Crystal	Symmetry	System	Functional	Remark	Result
rhombohedral LaAlO3	R-3c	Mg on Al's site next to N on O's site, charge +4, C1 symmetry, atom: the defect's Mg, with 5 O as neighbours	r2SCAN meta-GGA	-	highest local vibrational mode (LVM) frequency with only this atom allowed to move 455 cm-1; single-atom vibrational frequency along the axis of intermediate stiffness with all other atoms frozen 452 cm-1; single-atom vibrational frequency in the softest direction with all other atoms frozen 431 cm-1
BiSbTe3	P2/m	interstitial H, an ordered alloy, in the growth that favours it most, with chemical potentials relative to the elements of -0.71 eV for H	r2SCAN+rVV10 with HSE06 band edges	an unsure finite-size correction; a lower state may be missing; not checked against measurements	defect formation energy of the +1 charge state for E_F at the valence band edge 1.29 eV; defect formation energy of the -1 charge state for E_F at the valence band edge 2.33 eV; formation energy with the Fermi level at midgap 1.59 eV
wurtzite AlN	P63mc	Si on Al's site next to a vacancy of N, charge -1, spin 1/2, about Cs symmetry, nucleus: N with 1 Si at 1.87 Å and 3 Al at 1.90 to 1.93 Å, 4.13 Å from the atom with the most spin, mean of 2 alike	HSE06 hybrid DFT	-	site-projected net spin of p character (PAW sphere) 0.009 electrons
bcc tantalum	-	Pd_Ta-Va_Ta complex, at the global minimum of its migration energy profile	r2SCAN meta-GGA	the same calculation in PBEsol missed its lab check	defect relaxation volume -12.1 Å³
amorphous In2O3	-	O atom (bonded to 4 In; 3.98 Å from the defect) at an O vacancy holding one H (charge +1; as H on metal; the missing O was bonded to 4 In; nearest metals In at 2.1 Å, In at 2.1 Å, In at 2.4 Å, In at 2.5 Å and In at 3.5 Å)	r2SCAN meta-GGA	such values missed their lab check; a learned potential made the glass	¹⁷O quadrupolar coupling constant C_Q -2.10 MHz; EFG asymmetry parameter η 0.84
β-Ga2O3:P (C2/m) with [P] = 1.6×10²¹ cm⁻³ (4.17% of the Ga sites)	-	uncharged dopants in a regular array, each next to 4 oxygen atoms, r2SCAN lattice as before doping, mirror-only site symmetry, SOC ignored	r2SCAN meta-GGA	not checked against measurements; another form is close in energy, and other methods may prefer it; the conduction band edge is ill-defined	change in energy on doping of the lowest level arising from the conduction band edge splitting -0.888 eV; spectral weight of the lowest level of the split conduction band edge 44 %; energy shift on doping of the second-lowest component of the split conduction band minimum 0.522 eV; spectral weight of the second-lowest level of the split conduction band edge 52 %
zinc-blende GeSi	-	Hg_Si center, an ordered alloy, charge 0, spin 1, about C3v symmetry, nucleus: Si with 4 Ge at 2.39 to 2.41 Å, 2.39 Å from the atom with the most spin, mean of 6 alike	PBEsol on HSE06 geometries	the ground state is unsure	net spin within the atom's Voronoi cell 0.034 electrons
titanium carbide	Fm-3m, #225	cadmium diffusing by the vacancy mechanism, substituting for C, as a complex with a vacant C site	PBEsol on r2SCAN geometries	the same calculation in r2SCAN missed its lab check	extrinsic diffusion activation energy (fixed vacancy concentration) 2.97 eV
transition state of the gas-phase protolysis Ru(Me-amd)2(CO)2 + N2H4 → Ru(Me-amd)(NH2NH)(CO)2 + HMe-amd	-	singlet path; HMe-amd: N,N'-dimethylacetamidine, Me-amd: N,N'-dimethylacetamidinate	ωB97X-D3(BJ)	-	r(Ru–N) for the bond being broken 2.13 Å; Ru-N Mayer bond order (breaking bond) 0.46; r(H–N) for the bond being broken 1.37 Å; H-N Mayer bond order (breaking bond) 0.50; length of the developing ruthenium–nitrogen bond 2.12 Å; Mayer bond order of the forming Ru-N bond 0.65
gaseous MoO2(NMe2)	-	name: (dimethylamido)dioxomolybdenum	G0W0@ωB97X-D3(BJ)//ωB97X-D3(BJ)	not checked against measurements	negative of the energy of occupied level 13 relative to vacuum, counted from the highest, degenerate levels grouped 16.6 eV; negative of the energy of occupied level 14 relative to vacuum, counted from the highest, degenerate levels grouped 16.9 eV; negative of the energy of occupied level 15 relative to vacuum, counted from the highest, degenerate levels grouped 21.1 eV; negative of the energy of occupied level 16 relative to vacuum, counted from the highest, degenerate levels grouped 23.9 eV; negative of the energy of occupied level 17 relative to vacuum, counted from the highest, degenerate levels grouped 27.0 eV; negative of the energy of occupied level 18 relative to vacuum, counted from the highest, degenerate levels grouped 27.7 eV
6-layer WSe2 stack with AbA CaC AbA BcB AbA BcB stacking	-	stacking written from the bottom layer up, anion sites capitalized	optB86b-vdW	not checked against measurements	in-plane lattice constant held at the single-layer value 3.297 Å; electrostatic potential difference (vacuum above minus vacuum below) -50.6 mV; 2D polarization P_z (+z upward, normal to the layers) -0.448 pC/m
cubic Y2O3	Ia-3	Ca on Y's site next to F on O's site, charge 0, on the Y site with 6 O at 2.28 Å	r2SCAN meta-GGA	such values missed their lab check, which had only other elements	initial-state Y 3d core-level binding energy shift relative to the pristine crystal for an atom 2.8 Å from the defect center 0.25 eV; initial-state Y 3d core-level binding energy shift relative to the pristine crystal for an atom 2.9 Å from the defect center 0.15 eV; initial-state Y 3d core-level binding energy shift relative to the pristine crystal for an atom 3.2 Å from the defect center 0.27 eV; Y 3d ΔBE (initial state, defective minus perfect crystal, 2-atom average at 4.4 Å from the defect center) -0.15 eV
HZO	Pc, #7	Al_Hf-Al_Zr complex, polar orthorhombic phase, Hf and Zr in alternate (001) planes, charge -1, spin 1/2, about C1 symmetry, nucleus: O with 1 Al at 1.99 Å, 1 Zr at 2.40 Å and 1 Hf at 2.42 Å, with the most spin	r2SCAN on HSE06 geometries	this charge is never the stable one; in a test radical the isotropic part was over 25% off the all-electron value	isotropic ¹⁷O HFCC -94.8 MHz; electron–nuclear dipolar coupling constant T for ¹⁷O (A∥ = A_iso + 2T) -115 MHz
interstitial H in amorphous In-Si-Zn-O with an In:Si:Zn atomic ratio of 3:1:2	-	charge +1, H bonded to an O whose In neighbours lie at 2.18, 2.23, 2.34 Å, next O at 2.04 Å from the H	r2SCAN meta-GGA	a learned potential made the glass; this method's wavenumbers just missed their lab check	harmonic O–H bond-stretching wavenumber 3584 cm-1; bond length d(O-H) 0.973 Å; Bader charge of H 0.58 e
fluorinated monoclinic HfO2(-111), with 18.3 F per nm², after adding 3.1 HF per nm²	-	one impact of a neutral 25 eV Ar atom, at normal incidence onto a 0 K slab, aimed 0.1 Å from the highest Hf, flight line 0.82 Å from F (height 1.7 Å above the top) and 0.10 Å from Hf (at the top)	r2SCAN molecular dynamics	one trajectory, not a mean	Ar projectile depth at deepest penetration (from the topmost host atom, positive downward) -1.60 Å; distance of closest approach between the projectile and any F atom 1.64 Å; distance of closest approach between the projectile and any Hf atom 1.98 Å
clean GaP(110)	-	reaction Bi(CH3)3(g) → Bi(CH3)2* + CH3* (dissociative adsorption; Bi(CH3)2 goes to the P atom and CH3 to the Ga atom) at two bonded surface atoms (bare Ga and bare P), 1.25 nm² cell	rev-vdW-DF2//r2SCAN+rVV10	r2SCAN+rVV10 missed its lab check on barriers	E(TS) − E(adsorbed reactants) 1.07 eV; ΔE‡ relative to separated reactants 0.23 eV; E_a,rev 1.71 eV
ruthenium dioxide	P4_2/mnm, #136	migration of the boron interstitial, 3D migration, highest saddle point, B with 4 O neighbours, host Ru atoms relaxed off-site	r2SCAN meta-GGA	run without spin, though r2SCAN would give the crystal moments; rough, from a coarse k-mesh	defect relaxation volume 6.4 Å³
4H-silicon carbide	P6_3mc, #186	S_C-S_C complex, 4H stacking, Q = 0 e, at C positions with 4-fold (1.89 Å) and 4-fold (1.88–1.90 Å) Si coordination	r2SCAN meta-GGA	such values missed their lab check; the frozen core may make Si's shifts 10 to 20% too large	initial-state Si 2p core-level binding energy shift relative to the pristine crystal for an atom 1.8 Å from the defect center -0.30 eV; initial-state ΔE_B(Si 2p), defective minus perfect crystal, for a single atom 2.6 Å from the defect centre (lower signed value of 2 site types there) -0.36 eV; Si 2p BE(defective) − BE(pristine), initial state only, 2-atom mean for the higher-valued of 2 kinds of site at 2.6 Å from the defect centre 0.52 eV; Si 2p ΔBE (initial state, defective minus perfect crystal, 2-atom average at 3.2 Å from the defect center) 0.58 eV; initial-state Si 2p core-level binding energy shift relative to the pristine crystal for an atom 3.6 Å from the defect center 0.62 eV
V_S–F complex near the a-SiO2/1L-MoS2 interface	-	1.5 Å inside the MoS2 monolayer, measured from interface 1	HSE06+D3(BJ)	one site in one model	net spin polarization N↑ − N↓ in charge state 0 1 μB; nearest-neighbour distance of the F atom (F–Mo), q = 0 2.131 Å; IAO charge of the F atom, charge state 0 -0.52 e; maximum Hirshfeld spin moment on a single atom (Mo), charge state 0 0.80 μB
amorphous InGaZnO_x (In/Ga/Zn molar ratio 1/3/2)	-	Zn atom (bonded to 5 O; to 4 O without the defect; 2.50 Å from the defect) at an O vacancy holding two H (charge +2; as one H on metal and a hydroxyl; the missing O was bonded to 1 Ga and 3 Zn; nearest metals Zn at 1.8 Å, Zn at 1.9 Å, Ga at 2.2 Å, Zn at 2.9 Å and Ga at 3.3 Å)	r2SCAN meta-GGA	not checked against measurements; a learned potential made the glass; without the cell's charged background, about 0.2 eV higher per unit of positive charge; with the core hole its sign may differ	initial-state Zn 1s binding energy relative to the average for zinc in the defect-free film -0.41 eV; ΔE_B(Zn 1s, initial state) with respect to the same site in the defect-free cell 0.07 eV
a 3-atom Mn cluster on bare RuAl(110)	-	lowest form found, unreacted with the surface	DFT (PBEsol)	the same calculation in r2SCAN+rVV10 missed its lab check	E_b/n relative to isolated adatoms (positive = attractive) 0.08 eV; energy cost of splitting off one atom as an isolated adatom 0.12 eV; E_b = (E_slab + n E_atom − E_cluster/slab)/n 3.97 eV
interstitial H atom near the interface of Si3N4 with GaN(1-100)	-	0.8 Å from interface 2 in a-Si3N4, bonded to 1 N for q = +1 and to 1 Ga + 1 Si for q = -1	HSE06 hybrid DFT	one site in one model; this method missed its lab check	isotropic N-14 hyperfine coupling constant of the atom with the largest spin density, charge state 0 24.8 MHz
tungsten	Im-3m, #229	iridium diffusing by the vacancy mechanism, substituting for W, as a complex with a vacant W site	PBEsol on r2SCAN geometries	the same calculation in r2SCAN missed its lab check on differences between solutes	activation energy for diffusion including vacancy formation, thermal equilibrium vacancies 4.36 eV; extrinsic diffusion activation energy (fixed vacancy concentration) 0.95 eV
amorphous form of HfOF2	-	reaction Hf(C2H5)3* + F* → Hf vacancy + HfF(C2H5)3(g) at a top Hf atom (originally bonded to 6 F), 1.39 nm² slab cell	rev-vdW-DF2//r2SCAN+rVV10	not checked against measurements; one site of one small amorphous model	desorption energy of the volatile etch product 2.16 eV